Calculations on the reaction O-H* + HfCp(NMe2)3 → O-Hf(C5H5)(NMe2)2* + HNMe2 (HfCp(NMe2)3 = (cyclopentadienyl)tris(dimethylamido)hafnium) at a full inhibitor layer of acetic acid (bound by AcOH + OH* → C2H3O2* + H2O; 6.7 per nm²), less one molecule per cell, on a-HfO2 (6.7 OH/nm²) (A = 1.19 nm², P = 10 Pa) with transition-state theory on ωB97M-V//r2SCAN+rVV10 (remark: not checked against measurements; a surface atom is drawn up, over an unknown barrier; from a constrained structure, not a true saddle; one patch of a glass that a learned potential made; other bonds change too; the inhibitors move aside, over an unknown barrier; the separated products may be too high; the top may be a constrained point on the way into the layer; with estimated vibrations) yield a log10 of the net rate per site in s⁻¹, ignoring competing reactions (150 °C) of -22.6, a log10 of the net rate per site in s⁻¹, ignoring competing reactions (250 °C) of -19.6 and a log10 of the net rate per site in s⁻¹, ignoring competing reactions (350 °C) of -17.6.
Calculations on the reaction O-H* + GaCl3 → O-GaCl2* + HCl at a full inhibitor layer of (dimethylamino)trimethylsilane (bound by SiMe3(NMe2) + H* → SiC3H9* + C2H7N; 2.7 per nm²) on a-Al2O3 (7.2 OH/nm²) (A = 1.11 nm², P = 10 Pa) with transition-state theory on HSE06-D3(BJ)//r2SCAN+rVV10 (remark: not checked against measurements; one patch of a glass that a learned potential made; the slab has a lower form; with estimated vibrations) yield a log10 of the reverse rate constant in s⁻¹ (250 °C) of 8.7, a Arrhenius activation energy of desorption of the gaseous product (250 °C) of 0.26 eV and a log10 of the rate constant of desorption of the gaseous product in s⁻¹ (250 °C) of 12.4.
Calculations on the reaction O-H* + Ru(EtCp)2 → O-Ru(EtCp)* + EtCpH (Ru(EtCp)2 = bis(ethylcyclopentadienyl)ruthenium) at a full inhibitor layer of dichlorodimethylsilane (bound by SiMe2Cl2 + H* → SiC2H6Cl* + HCl; 2.8 per nm²), less one molecule per cell, on a-SiO2 (4.1 OH/nm²) (A = 1.45 nm², P = 10 Pa) with transition-state theory on optB88-vdW//r2SCAN+rVV10 (remark: not checked against measurements; one patch of a glass that a learned potential made; the slab has a lower form; with estimated vibrations) yield a log10 of the rate constant of desorption of the gaseous product in s⁻¹ (250 °C) of 13.0.
With transition-state theory on r2SCAN+rVV10, we obtain for H2 adsorbed on a full inhibitor layer of butyl(dimethylamino)dimethylsilane (bound by SiMe2(nBu)(NMe2) → SiC8H20N* + ½ H2; 2.0 per nm²) on bare W(110) (1.48 nm² cell) (remark: this method missed its lab check on layers' densities and losses) a log10 of the prefactor of molecular desorption in s⁻¹ (250 °C) of 11.1, a log10 of the rate constant of molecular desorption in s⁻¹ (150 °C) of 11.4, a log10 of the rate constant of molecular desorption in s⁻¹ (250 °C) of 11.4, a log10 of the rate constant of molecular desorption in s⁻¹ (350 °C) of 11.3 and a log10 of the rate constant of molecular desorption in s⁻¹ (450 °C) of 11.3.
Calculations on the reaction MoCl5 → MoCl4* + Cl* at a full inhibitor layer of phenol (bound by phenol → C6H5O* + ½ H2; 5.6 per nm²) on pristine (100) surface of TiN (A = 1.78 nm², P = 10 Pa) with transition-state theory on rev-vdW-DF2//r2SCAN+rVV10 (remark: not checked against measurements; from a constrained structure, not a true saddle; its electronic state is in doubt; the adsorbed precursor is ionized, so this holds only at about one per cell; the top may be a constrained point on the way into the layer; with estimated vibrations) yield a Arrhenius activation energy of the reaction from the adsorbed state (400 °C) of 5.20 eV and a log10 of the rate constant of the reaction from the adsorbed state in s⁻¹ (400 °C) of -28.1.
Calculations on the reaction SiH3(NSi2H6) → SiH2(NSi2H6)* + H* at a full inhibitor layer of butanethiol (bound by BuSH → C4H9S* + ½ H2; 6.1 per nm²) on bare Cu(111) (1.48 nm² cell) with rev-vdW-DF2//r2SCAN+rVV10 (remark: not checked against measurements; a surface atom is drawn up, over an unknown barrier; from a constrained structure, not a true saddle) yield a transition-state energy (relative to the separated reactants) of 2.79 eV, an activation barrier (from the adsorbed state) of 3.11 eV and a shift of the transition-state energy by the inhibitor (inhibited less uninhibited surface, each at its best site) of 3.32 eV.
With optB88-vdW//r2SCAN+rVV10, we obtain for the reaction HfCp2Me2 → C12H15Hf* + H* (by C-H scission; HfCp2Me2 = bis(cyclopentadienyl)dimethylhafnium) at a full inhibitor layer of bis(dimethylamino)dimethylsilane (bound by SiMe2(NMe2)2 → SiC6H17N2* + ½ H2; 1.9 per nm²) on Ru(0001) (clean surface) (surface cell area 1.57 nm²) (remark: not checked against measurements; an unconfirmed saddle; the inhibitors move aside, over an unknown barrier) a transition-state energy (relative to the separated reactants) of 1.13 eV, an activation barrier (from the adsorbed state) of 1.94 eV and a shift of the transition-state energy by the inhibitor (inhibited less uninhibited surface, each at its best site) of 2.09 eV.
With transition-state theory on r2SCAN+rVV10, we obtain for the reaction [C3H4F3S]* + MoCl5 → Cl* + [C3H4F3S]MoCl4 at a full inhibitor layer of CF3C2H4SH (bound by CF3C2H4SH → C3H4SF3* + ½ H2; 5.9 per nm²) on bare Mo(110) (1.54 nm² cell, gas at 10 Pa) (remark: not checked against measurements; a structure isn't fully relaxed; from a constrained structure, not a true saddle; the final products' energy is unknown; the top may be a constrained point on the way into the layer; with estimated vibrations) a log10 of the net rate per site in s⁻¹, ignoring competing reactions (250 °C) of -40.4, a log10 of the net rate per site in s⁻¹, ignoring competing reactions (400 °C) of -31.6 and a log10 of the net rate per site in s⁻¹, ignoring competing reactions (550 °C) of -25.9.
With transition-state theory on r2SCAN+rVV10, we obtain for tricarbonyl(2,3-dimethylbutadiene)ruthenium adsorbed on hydroxylated rutile SnO2(110), with 4.7 terminal OH and 4.7 bridging OH per nm² (1.29 nm² cell, gas at 10 Pa) (remark: not checked against measurements; sensitive to the slab's thickness) a log10 of the equilibrium fractional coverage by the intact molecule, ignoring reactions (250 °C) of -8.2.
With transition-state theory on r2SCAN+rVV10, we obtain for the reaction Hf(NMe2)4 → C8H23HfN4* + H* (by C-H scission; Hf(NMe2)4 = tetrakis(dimethylamido)hafnium) at a full inhibitor layer of butanal (bound by butanal → C4H7O* + H*; 3.8 per nm²) on bare C54-TiSi2(001) (1.57 nm² cell, gas at 10 Pa) (remark: not checked against measurements; a product has no bond to the surface, and might desorb; an unconfirmed saddle; assumes that the H is carried off; the inhibitors move aside, over an unknown barrier; the slab has a lower form; with estimated vibrations) a log10 of the net rate per site in s⁻¹, ignoring competing reactions (150 °C) of -7.9, a log10 of the net rate per site in s⁻¹, ignoring competing reactions (250 °C) of -7.8 and a log10 of the net rate per site in s⁻¹, ignoring competing reactions (350 °C) of -7.7.
With HSE06-D3(BJ)//r2SCAN+rVV10, we obtain for the reaction O-H* + Ru(EtCp)2 → O-Ru(EtCp)* + EtCpH (Ru(EtCp)2 = bis(ethylcyclopentadienyl)ruthenium) at a full inhibitor layer of (dimethylamino)trimethylsilane (bound by SiMe3(NMe2) + H* → SiC3H9* + C2H7N; 2.7 per nm²), less one molecule per cell, on amorphous MoO3 with 4.1 OH/nm² (model of the native oxide on Mo) (surface cell area 1.46 nm²) (remark: not checked against measurements; a lower path may exist; from a constrained structure, not a true saddle; one patch of a glass that a learned potential made) a transition-state energy (relative to the separated reactants) of 1.78 eV, an activation barrier (from the adsorbed state) of 2.87 eV and a shift of the transition-state energy by the inhibitor (inhibited less uninhibited surface, each at its best site) of 1.93 eV.